Calculated properties

1. IrPtO$_{4}$ (space group Pmmm), -0.5% equibiaxial strain in (001): PBE maximum distance from Pt to its first-shell neighbors 2.022 angstrom, ε$_{zz}$ (z normal to the (001) plane) 0.285 %
2. IrPt$_{7}$ (space group Cmmm): PBEsol maximum distance from Pt to its first-shell neighbors 2.789 angstrom
3. PtNi$_{3}$Si$_{4}$ (space group Pmc2$_{1}$), +3% equibiaxial strain in (001): PBE maximum distance from Pt to its first-shell neighbors 2.908 angstrom, ε$_{zz}$ (z normal to the (001) plane) -3.077 %
4. Pt$_{4}$Zn$_{3}$Ga$_{3}$ (space group P2/m), +2.4% equibiaxial strain in (001): PBE maximum distance from Pt to its first-shell neighbors 3.092 angstrom, ε$_{zz}$ (z normal to the (001) plane) -2.758 %
5. Pt$_{3}$Ta$_{2}$Se$_{8}$ (space group Pbam), -3% equibiaxial strain in (001): PBEsol maximum distance from Pt to its first-shell neighbors 2.877 angstrom, ε$_{zz}$ (z normal to the (001) plane) 0.906 %
6. Pt$_{3}$NiGe$_{2}$Si$_{2}$ (space group Pm), -1.5% equibiaxial strain in (001): PBEsol maximum distance from Pt to its first-shell neighbors 2.970 angstrom, ε$_{zz}$ (z normal to the (001) plane) 1.722 %
7. Ru$_{2}$Co$_{4}$NiPt (space group P2/m), +1.5% equibiaxial strain in (010): PBE maximum distance from Pt to its first-shell neighbors 2.722 angstrom, ε$_{zz}$ (z normal to the (010) plane) -0.975 %
8. PtCrO$_{2}$ (space group C2/m), +3.6% [001] uniaxial strain: PBEsol maximum distance from Pt to its first-shell neighbors 2.044 angstrom, strain averaged over the two transverse directions -1.344 %
9. TiPtTe4 (space group P2/m), at 6 GPa: PBE+D3(BJ) maximum distance from Pt to its first-shell neighbors 2.743 angstrom, change in cell volume -8.745 %
10. Pt3NiGeSi3 (space group Pm), at 8 GPa: PBEsol maximum distance from Pt to its first-shell neighbors 2.872 angstrom, change in cell volume -3.894 %
11. orthorhombic PtSi (space group Pnma): PBEsol maximum distance from Pt to its first-shell neighbors 2.904 angstrom
12. PtNiGe$_{2}$ (space group Pmc2$_{1}$): PBE maximum distance from Pt to its first-shell neighbors 2.923 angstrom
13. HfPtSe$_{2}$Te$_{2}$ (space group Pm), -4.5% equibiaxial strain in (100): PBE+D3(BJ) maximum distance from Pt to its first-shell neighbors 2.782 angstrom, ε$_{zz}$ (z normal to the (100) plane) 5.366 %
14. PtPdSe4 (space group P21/c), +2% uniaxial strain along [001]: rev-vdW-DF2 maximum distance from Pt to its first-shell neighbors 2.480 angstrom, strain averaged over the two transverse directions -1.200 %
15. PtCu$_{3}$Al$_{8}$ (space group C222), -0.75% equibiaxial strain in (001): PBEsol maximum distance from Pt to its first-shell neighbors 2.616 angstrom, ε$_{zz}$ (z normal to the (001) plane) 0.623 %
16. Pd$_{3}$Ru$_{2}$PtSi$_{3}$ (space group Amm2), +2% equibiaxial strain in (001): PBEsol maximum distance from Pt to its first-shell neighbors 2.981 angstrom, ε$_{zz}$ (z normal to the (001) plane) -2.658 %